DFT results

1. Sc$_{6}$CO$_{5}$ in C2/m: DFT (r2SCAN) (ρλ)_max (worst transport axis) 12.7 ×10⁻¹⁶ Ω m²
2. Sc$_{2}$AlB$_{2}$ in Cmmm: DFT (r2SCAN) (ρλ)_max (worst transport axis) 28.0 ×10⁻¹⁶ Ω m²
3. Cr$_{2}$Co$_{3}$Ir$_{3}$ in Pm: DFT (r2SCAN) (ρλ)_max (worst transport axis) 15.8 ×10⁻¹⁶ Ω m², transport spin polarization -35 %
4. Ta$_{2}$RuPt$_{6}$ in C2/m: DFT (r2SCAN) (ρλ)_max (worst transport axis) 17.3 ×10⁻¹⁶ Ω m²
5. MgIn$_{12}$Ga$_{7}$ in R$\bar{3}$: DFT (r2SCAN) (ρλ)_max (worst transport axis) 15.3 ×10⁻¹⁶ Ω m²
6. SrLa$_{5}$Sb$_{6}$ in C2/m: r2SCAN+rVV10 (ρλ)_max (worst transport axis) 42.5 ×10⁻¹⁶ Ω m²
7. Ti$_{2}$MoCu in P4/mmm: DFT (r2SCAN) (ρλ)_max (worst transport axis) 9.56 ×10⁻¹⁶ Ω m²
8. ordered Sc$_{3}$In$_{0.5}$Ga$_{0.5}$ in P4/mmm: DFT (r2SCAN) (ρλ)_max (worst transport axis) 25.2 ×10⁻¹⁶ Ω m², transport spin polarization 33 %
9. Sr2Cu3SnGe4 in P-4m2: DFT (r2SCAN) (ρλ)_max (worst transport axis) 77.8 ×10⁻¹⁶ Ω m²
10. Au$_{8}$Zn$_{2}$Al$_{3}$ in Cmmm: DFT (r2SCAN) (ρλ)_max (worst transport axis) 14.5 ×10⁻¹⁶ Ω m²
11. Mn$_{2}$CoZnN in P4/mmm: DFT (r2SCAN) (ρλ)_max (worst transport axis) 21.4 ×10⁻¹⁶ Ω m², transport spin polarization 3 %
12. ordered Cu$_{2}$Te$_{0.5}$Se$_{2.5}$ in Pmmn: DFT (r2SCAN) (ρλ)_max (worst transport axis) 20.7 ×10⁻¹⁶ Ω m²
13. BaLaPd8B2 in P6/mmm: DFT (r2SCAN) (ρλ)_max (worst transport axis) 36.5 ×10⁻¹⁶ Ω m²
14. Mg$_{6}$AuZn$_{5}$ in P2/m: DFT (r2SCAN) (ρλ)_max (worst transport axis) 11.3 ×10⁻¹⁶ Ω m²
15. MgIr$_{3}$P$_{2}$ in C2/m: DFT (r2SCAN) (ρλ)_max (worst transport axis) 67.0 ×10⁻¹⁶ Ω m²
16. BaRuIrP2 in I-4m2: DFT (r2SCAN) (ρλ)_max (worst transport axis) 58.4 ×10⁻¹⁶ Ω m²